First-principles data

crystal	case	method	remark	ħω_p,ab [eV]
NaTl-type AlLi	+3% uniaxial deformation along [111]	PW91	doubtful	2.803